Q: What does rMS-RPBEl give for tin-site vanadium in stannite Cu₂HgSnSe₄ (I4̄2m) (1 in 5) (remark: doubtful: it includes the strain energy of another functional's geometry)?
A: The substitution energy E_sub is -0.36 eV.